DFT results

rocksalt MgO with 2 substitutional B_Mg and 1 V_Mg per 16 f.u., most stable configuration found, relaxed to zero stress, Fmm2 symmetry by r2SCAN+rVV10 (remark: not checked against measurements) → CN_eff(B) 3, maximum boron offset with respect to its site in the ideal structure 1.08 Å, maximum oxygen offset with respect to its site in the ideal structure 0.49 Å